HSE06 gives CdH4O4Zn (space group P21) a theoretical minimum direct band gap of 3.73 eV. r2SCAN+U predicts that FeNbVO<sub>6</sub> (space group #102) has a theoretical minimum direct band gap of 1.30 eV.